First-principles data

We ran RPBE on alpha-ThSi2-type LaSi<sub>2</sub> (space group No. 141) (remark: not checked against measurements) and found that its (ħω_p,a)² is 24.4 eV² and its (ħω_p,c)² is 23.9 eV². When gamma′-Cu<sub>3</sub>Al (with the a axis shorter than b) is calculated with RPBE (remark: not checked against measurements), the (ħω_p,a)² is 75.3 eV², the ħ²ω_p² (Drude, E ∥ b) is 56.2 eV² and the (ħω_p,c)² is 58.8 eV². We ran DFT-PBEsol on CsCl-type ScRu (remark: not checked against measurements) and found that its squared Drude plasma energy is 57.2 eV². We ran DFT-r2SCAN on YCu2Si2 (space group I4/mmm) (remark: not checked against measurements) and found that its (ħω_p,a)² is 25.6 eV² and its (ħω_p,c)² is 25.6 eV². When Cu<sub>2</sub>As (space group No. 129) is calculated with DFT-r2SCAN (remark: not checked against measurements), the (ħω_p,a)² is 45.5 eV² and the (ħω_p,c)² is 28.7 eV². When YNi<sub>2</sub>Si<sub>2</sub> (space group No. 139) is calculated with DFT-PBEsol (remark: not checked against measurements), the (ħω_p,a)² is 20.4 eV² and the (ħω_p,c)² is 34.8 eV². We ran DFT-PBEsol on Heusler Ni<sub>2</sub>HfAl (remark: not checked against measurements) and found that its squared Drude plasma energy is 22.5 eV². When ThCr2Si2-type ScCo<sub>2</sub>Si<sub>2</sub> is calculated with DFT-r2SCAN (remark: not checked against measurements), the (ħω_p,a)² is 12.5 eV² and the (ħω_p,c)² is 26.4 eV². When tetragonal WSi<sub>2</sub> (space group No. 139) is calculated with RPBE (remark: not checked against measurements), the (ħω_p,a)² is 6.55 eV² and the (ħω_p,c)² is 8.49 eV². We ran RPBE on Ti<sub>2</sub>PbC MAX phase (remark: not checked against measurements) and found that its (ħω_p,a)² is 24.3 eV² and its (ħω_p,c)² is 5.75 eV². When LuOs<sub>2</sub>Si<sub>2</sub> (space group No. 139) is calculated with RPBE (remark: not checked against measurements), the (ħω_p,a)² is 18.9 eV² and the (ħω_p,c)² is 25.9 eV². When YRu2Si2 (space group I4/mmm) is calculated with DFT-PBEsol (remark: not checked against measurements), the (ħω_p,a)² is 17.8 eV² and the (ħω_p,c)² is 31.5 eV². When CuBe (space group No. 221) is calculated with DFT-PBEsol (remark: not checked against measurements), the squared Drude plasma energy is 90.4 eV². When CsCl-type OsSi is calculated with DFT-r2SCAN (remark: not checked against measurements), the squared Drude plasma energy is 38.7 eV². When LiPdIn<sub>2</sub> (space group No. 225) is calculated with DFT-PBEsol (remark: not checked against measurements), the squared Drude plasma energy is 46.9 eV². We ran DFT-r2SCAN on LiIrGa<sub>2</sub> (space group No. 225) (remark: not checked against measurements) and found that its squared Drude plasma energy is 56.8 eV². We ran DFT-r2SCAN on Ta3AlC2 (space group P63/mmc) (remark: not checked against measurements) and found that its (ħω_p,a)² is 3.28 eV² and its (ħω_p,c)² is 2.32 eV². We ran r2SCAN + spin-orbit coupling on MgAg<sub>2</sub>In (space group No. 225) (remark: not checked against measurements; the lattice has imaginary phonons at 295 K in one or more functionals) and found that its squared Drude plasma energy is 58.7 eV². We ran DFT-r2SCAN on hcp Mg (space group P63/mmc) (remark: not checked against measurements) and found that its (ħω_p,a)² is 51.6 eV² and its (ħω_p,c)² is 60.6 eV². When ScRu3C (space group Pm-3m) is calculated with r2SCAN + spin-orbit coupling (remark: not checked against measurements), the squared Drude plasma energy is 18.5 eV². When LuNi2Ge2 (space group I4/mmm) is calculated with DFT-r2SCAN (remark: not checked against measurements), the (ħω_p,a)² is 20.0 eV² and the (ħω_p,c)² is 34.9 eV². We ran DFT-PBEsol on B20 PdAl (remark: not checked against measurements) and found that its squared Drude plasma energy is 16.3 eV². We ran RPBE on LiCu<sub>2</sub>Si (space group No. 225) (remark: not checked against measurements) and found that its squared Drude plasma energy is 55.4 eV². When Zr<sub>2</sub>Si (space group No. 140) is calculated with RPBE (remark: not checked against measurements), the (ħω_p,a)² is 7.42 eV² and the (ħω_p,c)² is 21.5 eV².